Simulation summary

Q: What does vdW-DF2 give for intermetallic Ta$_{4}$NbMo$_{5}$ (110) (space group P4/mmm) (6.8 Å thick film)?
A: The calculated band-gap energy is 0.0 eV.

Q: What does r²SCAN give for the (010) surface of BaAgVTe$_{3}$ (barium silver vanadium telluride) (space group P2$_{1}$/m) (8.5 Å thick film)?
A: The calculated band-gap energy is 0.2 eV.

Q: What does HSE06 give for RuPS (space group P2$_{1}$/c)?
A: The calculated band-gap energy is 1.3 eV.

Task: estimate the HISS result for intermetallic Zn$_{3}$AlGa$_{4}$ (space group R$\bar{3}$m).
Answer: calculated band-gap energy 0.0 eV

Task: estimate the HSE06 result for a (001) film of Pd8Al (about 8 Å thick).
Answer: calculated band-gap energy 0.0 eV

Task: estimate the PBEsol+DMFT result for Sr$_{3}$Cu$_{2}$O$_{5}$ (strontium copper oxide) (space group Immm) (remark: doubtful: the run may have ended in a false, metastable or unconverged electronic or spin state).
Answer: calculated band-gap energy 0.0 eV

Task: estimate the r2SCAN+rVV10 result for intermetallic Sc$_{2}$Zr$_{3}$Co$_{2}$ (space group P$\bar{1}$).
Answer: calculated band-gap energy 0.0 eV

Task: estimate the r²SCAN result for In$_{4}$GaP$_{3}$As$_{2}$ (100) (space group Imm2) (8.3 Å thick film).
Answer: calculated band-gap energy 1.5 eV

Q: What does HSE06 give for intermetallic ZrNi$_{2}$Sn (10$\bar{1}$0) (space group P6$_{3}$/mmc) (11.0 Å thick film)?
A: The calculated band-gap energy is 0.0 eV.
As measured, bulk ZrNi2Sn (Heusler, Fm-3m) has a band gap of 0 eV (a metal, no gap).

Q: What does HSE06 give for CaMg5ZnCu (space group Imm2)?
A: The calculated band-gap energy is 0.0 eV.

Q: What does HSE06 give for the (010) surface of Cd5S2SeTe2 (space group Cm) (4.3 Å film)?
A: The calculated band-gap energy is 2.9 eV.

Task: estimate the PBEsol+U result for the (001) surface of Rb$_{2}$CrCl$_{4}$ (rubidium chromium chloride) (space group I4/mmm) (7.9 Å thick film).
Answer: calculated band-gap energy 0.0 eV

Q: What does HSE06 give for the (100) surface of RbCuO$_{2}$ (rubidium copper oxide) (space group C2/c) (15.9 Å thick film)?
A: The calculated band-gap energy is 2.2 eV.

Task: estimate the HSE06 result for intermetallic TaNi$_{2}$Au (space group Fmmm).
Answer: calculated band-gap energy 0.0 eV

Q: What does HSEsol give for a (100) film of BaPd2Sb2 (about 7 Å thick)?
A: The calculated band-gap energy is 0.0 eV.

Q: What does N12-SX give for HgZn$_{2}$SSe$_{2}$ (100) (space group I$\bar{4}$m2) (4.0 Å thick film)?
A: The calculated band-gap energy is 2.5 eV.

Task: estimate the HSE06 result for Sc$_{4}$CNO$_{2}$ (space group I4/mmm).
Answer: calculated band-gap energy 0.0 eV

Task: estimate the HISS result for the (110) surface of Sc3CoZn2 (space group P4/mmm) (6.8 Å film).
Answer: calculated band-gap energy 0.0 eV

Q: What does HISS give for MoCoP (molybdenum cobalt phosphide) (space group Pnma)?
A: The calculated band-gap energy is 0.0 eV.

Task: estimate the PBEsol result for the (110) surface of VCr8 (space group I4/mmm) (12.0 Å film).
Answer: calculated band-gap energy 0.0 eV

Q: What does HSE06 give for Heusler ScPd$_{2}$Al (110) (6.7 Å thick film)?
A: The calculated band-gap energy is 0.0 eV.

Q: What does r²SCAN give for intermetallic ScNi$_{2}$Zn (110) (space group P4/mmm) (4.4 Å thick film)?
A: The calculated band-gap energy is 0.0 eV.

Task: estimate the HISS result for intermetallic FeCo$_{4}$Ni$_{4}$ (space group I4/mmm).
Answer: calculated band-gap energy 0.0 eV

Q: What does HSE06 give for a thin (110)-oriented layer of intermetallic SrCaSn (t ≈ 11 Å, outermost Ca atoms replaced with Mg)?
A: The calculated band-gap energy is 0.8 eV.